DFT results

At the DFT-LDA level, a (100)-oriented slab of SiO2 (~8 Å thick) shows a calculated energy band gap of 6.75 eV.